{"compound": "tetragonal Tc5Si3", "space_group": "P4/mmm", "method": "r2SCAN meta-GGA", "highest magnetic moment on any atom [μ_B]": 0.90, "magnetisation μ0M [T]": 0.00, "absolute value of the spin polarization at EF [%]": 0.00, "energy of the lowest non-ferromagnetic order relative to the ferromagnetic state [meV per magnetic atom]": -32}